Simulation summary

[WC] Al3AsSb2 (P3m1), -3% axial strain in the [0001] direction: calculated Eg = 0.42 eV